DFT results

We ran HSE06 on cubic Sc6Ga2O in Fm-3m, No. 225 and found that its density of states within about 0.2 eV of the Fermi level is 0.817 states/eV per atom.
We ran r2SCAN on monoclinic Hg3Ga3SbAs2Te3 in Cm, No. 8 and found that its theoretical band gap is 0.00 eV.
When monoclinic Ca2La4CoNi3 in Cm, No. 8 is calculated with r2SCAN, the volume is 26.5 Å³ per atom.
We ran AM05 on tetragonal PdAuAgIn in I-4m2, No. 119 and found that its formation energy is -0.28 eV per atom.
When tetragonal Co2AuSi2 in P4/mbm, No. 127 is calculated with PBEsol (remark: without LO-TO splitting), the highest zone-center phonon frequency is 414 cm⁻¹.
We ran r2SCAN on orthorhombic BaYAgSTeSe in Cmc21, No. 36 and found that its volume is 27.9 Å³ per atom.
We ran r2SCAN on tetragonal MgGa2Te4 in I-4, No. 82 and found that its lowest optical phonon at the zone centre (negative if imaginary) is 58.69 cm⁻¹, its mean lattice thermal conductivity at 300 K is 4.478 W/(m K), its lattice thermal conductivity across the c axis at 300 K is 3.904 W/(m K), its lattice thermal conductivity along the c axis at 300 K is 5.625 W/(m K) and its mean lattice thermal conductivity at 300 K with a single isotope of each element is 4.580 W/(m K).
When Al2NP in R3m (at 2.5 GPa) is calculated with LDA, the volume is 14.4 Å³ per atom.
We ran PET-MAD-S 1.6 (machine-learned potential) on InGa4NAs4 in R3m and found that its volume is 21.2 Å³ per atom.
When La3YAs4 in Cmmm is calculated with r2SCAN, the density is 5.861 g/cm³, the mean distance to the nearest neighbour is 3.028 Å, the lattice constant a is 8.641 Å, the lattice constant b is 12.22 Å, the lattice constant c is 4.323 Å and the mean distance from the As site to its 6 nearest neighbours is 3.056 Å.
We ran rVV10 on trigonal Ge3S2Se4 in P-3m1, No. 164 and found that its density of states within about 0.2 eV of the Fermi level is 0.293 states/eV per atom, its shear modulus (Hill average) is 15.84 GPa, its Young's modulus (Hill average) is 41.70 GPa, its elastic constant C11 is 100.5 GPa, its elastic constant C12 is 45.47 GPa and its elastic constant C13 is 19.93 GPa.
We ran TPSS on tetragonal ZnTaN2 in P4/mmm, No. 123 (on the lattice of MgTaN2) and found that its density of states within about 0.2 eV of the Fermi level is 0.199 states/eV per atom and its mean Fermi velocity is 8.392 10⁵ m/s.
When CaRhSn3 in I4mm is calculated with r2SCAN, the resistivity at 300 K is 36.1 μΩ cm.
When monoclinic Rb2SnCl2Br4 in C2/m, No. 12 is calculated with LDA (remark: doubtful: it includes the strain energy of another functional's geometry), the formation energy is -1.56 eV per atom.
We ran PBEsol on cubic Zr3TaN in Pm-3m, No. 221 and found that its density of states within about 0.2 eV of the Fermi level is 0.595 states/eV per atom, its shear modulus (Hill average) is 86.69 GPa, its Young's modulus (Hill average) is 221.7 GPa, its elastic constant C11 is 262.4 GPa, its elastic constant C12 is 118.9 GPa and its elastic constant C44 is 98.37 GPa.
We ran r2SCAN on orthorhombic GaAl2P3 in C2221, No. 20 and found that its shear modulus (Hill average) is 53.93 GPa, its Young's modulus (Hill average) is 134.9 GPa, its Poisson's ratio (Hill average) is 0.251, its Vickers hardness (empirical estimate) is 8.143 GPa and its longitudinal speed of sound in a polycrystal is 7.430 km/s.
When monoclinic RbTlCuAuI4 in C2, No. 5 (+1% uniaxial strain along [100]) is calculated with PET-OMat-S (machine-learned potential), the energy relative to the unstrained cell is 0.160 meV/atom and the uniaxial stress, positive in tension is 0.115 GPa.
When rhombohedral BaIrGe2 in R-3m, No. 166 is calculated with MACE-MPA-0 (machine-learned potential), the volume is 23.7 Å³ per atom.
We ran HSE06 on LiFeCl4 in Cmmm and found that its highest zone-centre vibration of the computed cell is 368.9 cm⁻¹.
We ran SevenNet-0 (machine-learned potential) on tetragonal Sc3CoNi2 in P4/mmm, No. 123 and found that its formation energy is -0.49 eV per atom.
We ran r2SCAN+D3(BJ) on tetragonal MgCu2SiS4 in I-42m, No. 121 (+2.25% biaxial strain in the (001) plane) and found that its static dielectric constant is 8.4.
When B2 AuMg in Pm-3m (+2.25% biaxial strain in the (001) plane, other dimensions held) is calculated with EAM (force field), the energy relative to the unstrained cell is 10.65 meV/atom and the mean in-plane stress, positive in tension is 3.747 GPa.
We ran SevenNet-0 (machine-learned potential) on rhombohedral CsKRbLaI6 in R3, No. 146 and found that its elastic constant C44 is 2.39 GPa, its highest zone-centre vibration of the computed cell is 113.4 cm⁻¹, its energy of mixing from CsRb2LaI6 and CsK2LaI6 in the R3 structure is -1.943 meV/atom, its Poisson's ratio (Hill average) is 0.407, its longitudinal speed of sound in a polycrystal is 1.670 km/s and its transverse speed of sound in a polycrystal is 0.660 km/s.
When KCaI2Br in P1 is calculated with PBEsol, the mean electron effective mass is 0.33 electron masses.